compound; symmetry; case; theory; remark; result
Mo5Ta3; P4/mmm; -; BEEF-vdW; -; N(E) within ~0.4 eV of E_F 0.595 states/eV per atom
GaTi3C; Cmmm; -; AM05; -; N(E) within ~0.4 eV of E_F 0.684 states/eV per atom
U2N3; P-3m1; Hf_{U}, 1-in-12 replacement; v2-sregTM; -; "N(E) within ~0.4 eV of E_F 0.795 states/eV per atom; spin polarization near the Fermi level 73.47 %; cell spin magnetic moment 16.03 Bohr magnetons; maximum spin magnetic moment on a single atom 1.551 Bohr magnetons"
Sc2NO; R-3m; -; mBEEF; -; N(E) within ~0.4 eV of E_F 0.259 states/eV per atom
Ge5Si7C4; P1; v_{Ge} (q = 0) (site 4 of 5), 32-atom supercell; BEEF-vdW; -; N(E) within ~0.4 eV of E_F 0.164 states/eV per atom
Ba3FeN3; P63/m; Cl substituting for N, 1 in 12; DFT-LDA; -; "N(E) within ~0.4 eV of E_F 0.442 states/eV per atom; spin polarization near the Fermi level -2.66 %; cell spin magnetic moment 0.351 Bohr magnetons; maximum spin magnetic moment on a single atom 2.021 Bohr magnetons"
Ru3TiP2; Pmc21; -; DFT (PBEsol); -; "N(E) within ~0.4 eV of E_F 0.480 states/eV per atom; Voigt–Reuss–Hill shear modulus 97.06 GPa; VRH-averaged elastic modulus E 258.5 GPa; Hill-averaged Poisson ratio 0.332; isotropic aggregate V_P 6.660 km s⁻¹; speed of sound (shear waves, polycrystal) 3.342 km s⁻¹"
Pd3Se8; R-3; Cu_{Pd}, 1-in-9 replacement; DFT (PBEsol); doubtful: this method may have relaxed the cell to another structure than the given one; N(E) within ~0.4 eV of E_F 0.501 states/eV per atom
Ga4Nb2Ti; I4/mmm; substitutional vanadium impurity at the titanium site, 1-in-4 replacement; r2SCAN+D3(BJ); -; "N(E) within ~0.4 eV of E_F 0.395 states/eV per atom; spin polarization near the Fermi level 8.09 %; cell spin magnetic moment 1.451 Bohr magnetons; maximum spin magnetic moment on a single atom 2.338 Bohr magnetons"
RuKO3; R-3m; -; HSE06 hybrid DFT; -; N(E) within ~0.4 eV of E_F 0.290 states/eV per atom
Ge5Si2C9; Pm; Li_{Si} (next to 1 C), x_Li = 25%; HSE06 hybrid DFT; -; N(E) within ~0.4 eV of E_F 0.101 states/eV per atom
Ga2Pt3Sr; P6/mmm; -; DFT (PBEsol); -; N(E) within ~0.4 eV of E_F 0.295 states/eV per atom
Y4CuZn2Ga; R-3m; -; optPBE-vdW; -; N(E) within ~0.4 eV of E_F 0.875 states/eV per atom
Y2Cu2Te; P-6m2; Fe substituting for Cu (site 2 of 2), 1 in 12; GAM; doubtful: the run may have ended in a false, metastable or unconverged electronic or spin state; "N(E) within ~0.4 eV of E_F 0.729 states/eV per atom; cell spin magnetic moment 0.001 Bohr magnetons; maximum spin magnetic moment on a single atom 0.002 Bohr magnetons"
BiIn; P4/nmm; P_{In}, 1-in-16 replacement; HSE06 hybrid DFT; -; N(E) within ~0.4 eV of E_F 0.286 states/eV per atom
W3P; C2; As_{P}, 1-in-8 replacement; SOGGA; -; N(E) within ~0.4 eV of E_F 0.593 states/eV per atom
V4Ru4Ir5; I4/m; -; r2SCAN meta-GGA; -; N(E) within ~0.4 eV of E_F 0.836 states/eV per atom
AuV; P4/nmm; Va_{V} (q = 0), 32-atom supercell; r2SCAN meta-GGA; -; N(E) within ~0.4 eV of E_F 0.975 states/eV per atom
Sr2Au3Al4Sb; P-4m2; Zn substituting for Au (4-fold site), 1 in 12; HSE06 hybrid DFT; -; N(E) within ~0.4 eV of E_F 0.358 states/eV per atom
Al3ZnCa3Ge2; P-62m; Zn_{Ge} (q = 0), 27-atom supercell; WC; -; N(E) within ~0.4 eV of E_F 0.339 states/eV per atom
WTaS2Te2; P-6m2; Sb_{Te}, 1-in-8 replacement; vdW-DF; -; N(E) within ~0.4 eV of E_F 0.525 states/eV per atom
Y8As3PS3; R-3m; P_{S} (q = 0), 30-atom supercell; HISS; -; N(E) within ~0.4 eV of E_F 0.305 states/eV per atom
Hf5C3Sn2; P-1; Sn_{Hf} (q = 0) (site 2 of 3), 30-atom supercell; r2SCAN meta-GGA; -; N(E) within ~0.4 eV of E_F 0.293 states/eV per atom
Sc5Ge3; P63/mcm; Au_{Sc} (8-fold site), 1-in-20 replacement; r2SCAN+SOC; -; N(E) within ~0.4 eV of E_F 0.565 states/eV per atom